First-principles data

CH6N4O4 in P21/c; rVV10 (remark: doubtful); electron band mass: 5.47 m0
MoSe6W2 in P-6m2, under biaxial strain of -0.75% in the (0001) plane; rev-vdW-DF2; electron band mass: 0.54 m0
C8H26Al2N4 in P-1, at 3 GPa; GLLB-SC; electron band mass: 1.30 m0
Sr4SeTe3 in Cmmm, -2.4% uniaxial strain along [100]; MVS (remark: doubtful); electron band mass: 0.36 m0